low-density a-InGaZnO4 (ρ = 5.24 g/cm³), O atom (of a hydroxyl; neighbours Zn at 1.99 Å (which has 4 O), In at 2.19 Å (4 O); H at 0.968 Å; 0.97 Å from the defect) at interstitial H (charge -1; as a hydroxyl; nearest metals In at 2.6 Å, Zn at 2.6 Å, Ga at 3.0 Å, Ga at 3.0 Å and Ga at 3.1 Å) / LAK ΔSCF on r²SCAN geometries (remark: a learned potential made the glass; metals trap two of the electrons, and in HSE06 such forms are almost never as stable as charge +1; without the cell's charged background, about 0.2 eV higher per unit of positive charge) / O 1s core-level binding energy shift relative to the O average in the defect-free film: 0.82 eV